Calculated properties

r²SCAN gives Y2MnCo8Cu (P-6m2) a total magnetic moment per atom of 1.30 μ_B/atom.

r²SCAN predicts that hexagonal GaZnMn$_6$Nb$_6$Si$_4$ (#189) has a total magnetic moment per atom of 0.95 μ_B/atom.

r²SCAN predicts that tetragonal FeMnZn$_2$Sm$_2$Ba$_2$O$_{10}$ (#115) (remark: 4f moments left out) has a total magnetic moment per atom of 0.00 μ_B/atom.

r²SCANh predicts that cubic Ga$_6$Mg$_4$Te$_{13}$ (#217) has a total magnetic moment per atom of 0.00 μ_B/atom.

r²SCAN predicts that trigonal Ru$_2$Co$_4$MnB$_5$ (#164) has a total magnetic moment per atom of 0.00 μ_B/atom.

r²SCAN predicts that cubic ZnIrLiH$_6$ (#216) has a total magnetic moment per atom of 0.00 μ_B/atom.

r²SCAN+rVV10 predicts that orthorhombic Al2BiSb (Pna2_1) has a total magnetic moment per atom of 0.00 μ_B/atom.

r²SCAN gives rhombohedral AlSi$_3$C$_3$N (#160) a total magnetic moment per atom of 0.00 μ_B/atom.

r²SCAN+U predicts that orthorhombic FeCu$_3$O$_6$ (#73) (remark: the magnetic order is undecided) has a total magnetic moment per atom of 0.10 μ_B/atom.

r²SCAN predicts that trigonal BeMgSiC$_2$ (#156) has a total magnetic moment per atom of 0.00 μ_B/atom.

r²SCAN+rVV10 predicts that rhombohedral SbAsTe$_2$Se (#160) has a total magnetic moment per atom of 0.00 μ_B/atom.

r²SCAN+U gives Co2VO5 (Pnnm) a total magnetic moment per atom of 0.62 μ_B/atom.

r²SCAN predicts that monoclinic CrNb$_5$C$_5$ (#8) has a total magnetic moment per atom of 0.00 μ_B/atom.

r²SCAN predicts that orthorhombic BeRuFe$_3$V$_2$Si (#25) has a total magnetic moment per atom of 0.00 μ_B/atom.

r²SCAN predicts that cubic BaB$_6$ (#221) has a total magnetic moment per atom of 0.00 μ_B/atom.

r²SCAN gives orthorhombic Cu$_2$SrF$_6$ (#60) a total magnetic moment per atom of 0.00 μ_B/atom.